1. Ni at the Σ5 (210)[001] symmetric tilt grain boundary in fcc Ag, substituting on the most open Ag site, one solute atom per 0.75 nm²: r²SCAN (remark: this method missed its lab check) solute binding energy relative to a substitutional site in bulk Ag, negative if bound 0.24 eV